MnSnS3 in Pnma / r2SCAN+rVV10 / average frequency weighted by the Mn partial VDOS: 215 1/cm / average frequency weighted by the Sn partial VDOS: 87 1/cm / average frequency weighted by the S partial VDOS: 230 1/cm
Rb2AuBi intermetallic in Cmcm / r2SCAN+rVV10 / average frequency weighted by the Rb partial VDOS: 65 1/cm / average frequency weighted by the Au partial VDOS: 60 1/cm / average frequency weighted by the Bi partial VDOS: 73 1/cm